Q: What does r²SCAN+D3(BJ) give for Na2CaH2Cl2 (space group P4/mmm)?
A: The electron effective mass m* is 0.63 m_e.

Q: What does PBE give for MnSiCO (space group Cm) (-1.5% biaxial strain parallel to (001)) (remark: doubtful)?
A: The electron effective mass m* is 1.74 m_e.

Q: What does LDA give for Al2B4N3As3 (space group Amm2) (remark: doubtful: the gap is so narrow that the bands may be inverted)?
A: The electron effective mass m* is 0.55 m_e.

Q: What does LDA give for ordered Hf0.75Zr0.25O2 (space group C2/m) (-2% biaxial strain parallel to (001)) (remark: doubtful)?
A: The electron effective mass m* is 0.72 m_e.

Q: What does PBE give for Y2GeSiO7 (space group Cm) (uniaxially strained by +1.5% along [001])?
A: The electron effective mass m* is 0.49 m_e.

Task: estimate the LDA result for SiO2 (space group P6222).
Answer: electron effective mass m* 0.72 m_e
Experiment gives SiO2 (amorphous) an electron mass of 0.5 m_e (film, tunnelling effective mass, thermally grown thin oxide, Fowler-Nordheim tunnelling).

Task: estimate the r2SCAN result for TiSiO4 (titanium orthosilicate) (space group C2/m) (uniaxially strained by -1.5% along [010]) (remark: doubtful).
Answer: electron effective mass m* 5.18 m_e

Task: estimate the r2SCAN result for PbCdSe2 (space group R-3m) (+3% biaxial strain in the (0001) plane, other dimensions held).
Answer: electron effective mass m* 0.20 m_e

Q: What does PBE give for a 2D form of ordered WS1.5Se0.5?
A: The electron effective mass m* is 0.34 m_e.

Task: estimate the PBE result for InYAl2N4 (space group Pmm2).
Answer: electron effective mass m* 0.14 m_e

Task: estimate the GLLB-SC result for BaPbPI (space group Pmm2).
Answer: electron effective mass m* 0.68 m_e

Q: What does PBE give for HfSi3O8 (space group C2)?
A: The electron effective mass m* is 0.62 m_e.